Calculated properties

(11-20)-oriented trigonal Cs2LiIrBr6 surface in P-3m1, #164, d_slab = 11.2 Å by HSE06 -> ionisation energy 6.1 eV
(001)-oriented triclinic Cd2CuP2O8 surface in P-1, #2, d_slab = 19.5 Å by r2SCAN -> ionisation energy 6.6 eV
rhombohedral HfSeHBr in R3m, #160, two-dimensional (2D) nanosheet, 1 ML by r2SCAN+D3(BJ) (remark: doubtful) -> ionisation energy 6.4 eV
(11-20)-oriented trigonal SrZnBiH surface in P3m1, #156, d_slab = 13.5 Å by PBEsol -> ionisation energy 4.3 eV
antifluorite Li2S in Fm-3m, (110) surface, 16.0 Å film by vdW-DF -> ionisation energy 5.5 eV
Mg2Al2Se3Te2 in P-3m1, sheet, 1 layer by PBEsol+D3(BJ) -> ionisation energy 5.1 eV
(110)-oriented orthorhombic copper molybdate surface in Cmcm, #63, d_slab = 14.4 Å by r2SCAN+rVV10 -> ionisation energy 5.6 eV
Ga2O3 in Pbcn, (100) surface, 7.4 Å film by HISS -> ionisation energy 8.1 eV